DFT results

Sn2TeSeO10 (space group C2) by MACE-MPA-0 (machine-learned potential) → volume 15.9 Å³/atom
Mn3Pd4Zn (space group I4/mmm, tetragonal) by DFT (PBEsol) → density of states within about 0.4 eV of the Fermi level 0.381 states/eV per atom, largest spin moment on one atom 3.902 μB
CuSn2 (space group Fm-3m), (111) surface, 14.8 Å film by HSEsol → work function 4.24 eV
Sc3Co2Zn (space group P4/mmm, tetragonal), (101) facet, 5.9 Å film by DFT (r2SCAN) → density of states within about 0.2 eV of the Fermi level 0.512 states/eV per atom, spin polarisation near the Fermi level 0.38 %, largest spin moment on one atom 1.210 μB
Ir5Sn7 (space group I4mm, tetragonal), bismuth substitutional on tin (Bi_{Sn}) (site 1 of 3), 1 in 21 by DFT-LDA (remark: doubtful: it includes the strain energy of another functional's geometry) → substitution energy 0.69 eV
VRu3Ge2 (space group P4/mmm, tetragonal), (101) facet, 11.3 Å film by DFT (r2SCAN) → work function 4.50 eV
CaRh4P3 (space group P4/mmm), neutral Rh vacancy, 32-atom cell by DFT (PBEsol) → density of states within about 0.4 eV of the Fermi level 0.390 states/eV per atom
RuRhPtAl3 (space group Amm2, orthorhombic), (010) facet, 6.2 Å film by hybrid DFT (HSE06) (remark: doubtful: it includes the strain energy of another functional's geometry) → surface energy 2.25 J/m2